compound	case	functional	result
bare α-quartz SiO2(0001), closed by siloxane bridges	recoil ejection of O from the surface, kick 50° from the outward normal at a random open azimuth to the O atom, which has 2 O-Si bonds to the surface and is outermost, 1.44 nm² cell at 0 K, one trajectory after a recoil of 12.07 eV	r²SCAN molecular dynamics	normal kinetic energy of the O atom at 6.94 fs 3.69 eV; normal kinetic energy of the O atom at 17.83 fs 0.97 eV; normal kinetic energy of the O atom at 35.72 fs 0.61 eV; normal kinetic energy of the O atom at 53.55 fs 0.57 eV; normal kinetic energy of the O atom at 71.55 fs 0.55 eV
clean monoclinic HfO<sub>2</sub>(-111) surface	recoil ejection of O from the surface, outermost O atom with 2 O-Hf bonds to the surface, 10.97 eV recoil along the outward surface normal, 1.31 nm² cell, 0 K, single trajectory	r²SCAN molecular dynamics	normal kinetic energy of the O atom at 56.59 fs 1.34 eV; normal kinetic energy of the O atom at 69.07 fs 1.16 eV
bare monoclinic ZrO2(-111)	recoil ejection of O from the surface, kick along the outward normal to the O atom, which has 2 O-Zr bonds to the surface and is outermost, 1.33 nm² cell at 0 K, one trajectory after a recoil of 10.6 eV	r²SCAN molecular dynamics	normal kinetic energy of the O atom at 4.9 fs 8.85 eV; normal kinetic energy of the O atom at 10.56 fs 5.87 eV; normal kinetic energy of the O atom at 16.35 fs 3.91 eV; normal kinetic energy of the O atom at 24.68 fs 2.82 eV; normal kinetic energy of the O atom at 34.19 fs 2.11 eV; normal kinetic energy of the O atom at 44.9 fs 1.62 eV
initially bare TiN(100), then modified (N replaced by O: 2.8 per nm²)	recoil ejection of O from the surface, outward normal impulse on the oxygen atom, bound to the surface via 5 titanium neighbors and recessed 0.14 Å from the highest atom, recoil energy 9.485 eV, one trajectory in a 0.71 nm² cell at 0 K	r²SCAN molecular dynamics	normal kinetic energy of the O atom at 5.09 fs 8.95 eV; normal kinetic energy of the O atom at 10.43 fs 7.72 eV; normal kinetic energy of the O atom at 15.27 fs 6.27 eV; normal kinetic energy of the O atom at 21.95 fs 4.34 eV; normal kinetic energy of the O atom at 30.11 fs 2.84 eV; normal kinetic energy of the O atom at 38.32 fs 2.06 eV
bare MgO(100)	recoil ejection of O from the surface, kick along the outward normal to the O atom, which has 5 O-Mg bonds to the surface and is outermost, 1.41 nm² cell at 0 K, one trajectory after a recoil of 11.16 eV	r²SCAN molecular dynamics	normal kinetic energy of the O atom at 4.7 fs 10.38 eV; normal kinetic energy of the O atom at 9.7 fs 8.54 eV; normal kinetic energy of the O atom at 14.36 fs 6.59 eV; normal kinetic energy of the O atom at 20.94 fs 4.40 eV; normal kinetic energy of the O atom at 29.06 fs 2.86 eV; normal kinetic energy of the O atom at 37.31 fs 1.97 eV